## rocksalt ZnSe
MACE-MPA-0 (machine-learned potential) results
remark: doubtful: it includes the strain energy of another functional's geometry
ΔE relative to R-3m: 172.3 meV atom⁻¹

## TaWN2 in P-3m1
r2SCAN results
ΔHf: -0.66 eV atom⁻¹

## InIrF6 in R-3
mBEEF results
ΔHf: -2.03 eV atom⁻¹

## TeBr in P-1, lattice fixed to that of TeI
rev-vdW-DF2 results
remark: doubtful: it relaxed to a cell whose proportions differ from the given one's by over 8%
electron effective mass: 0.34 m_e

## ordered Mg0.25Cd0.75NbBi in Amm2
r2SCAN results
ρ: 9.398 g cm⁻³
mean distance to the closest neighbouring atom: 3.006 Å
unit cell dimension a: 6.157 Å
lattice parameter b: 6.156 Å
c: 14.63 Å
average of the 12 shortest interatomic distances from the Nb site: 3.054 Å

## Sn2Hg2SeTe3 in R-3m, on the lattice of Pb2Hg2SeTe3
r2SCAN results
theoretical band gap: 0.00 eV

## BaAgPbGa2 in Imm2
rMS-RPBEl results
remark: doubtful: it includes the strain energy of another functional's geometry
ΔHf: -0.37 eV atom⁻¹

## MnSeTe in P3m1
LDA results
average DOS within approximately ±0.2 eV of the Fermi level: 0.766 states/eV per atom
average electron speed at the Fermi level: 2.981 10⁵ m/s
spin polarization near EF: -43.70 %
highest spin magnetic moment among all atomic sites: 2.221 μB

## Ti6CoPt in I4/mmm, +2% biaxial strain in the (001) plane
r2SCAN results
εzz (z normal to the (001) plane): -2.255 %

## NbNiSi in Pnma
SevenNet-0 (machine-learned potential) results
ΔHf: -0.74 eV atom⁻¹

## ordered Ga0.5Al0.5P0.5As0.5 in Pmm2, at 6 gigapascals
EV93 results
direction-averaged optical dielectric constant: 8.826
long-wavelength index of refraction (isotropic average): 2.971

## ordered Cs0.5K0.5CdAs in P3m1, lattice fixed to that of CsKPb2As2
r2SCAN results
mean distance to the closest neighbouring atom: 2.893 Å
average of the 3 shortest interatomic distances from the Cd site: 2.548 Å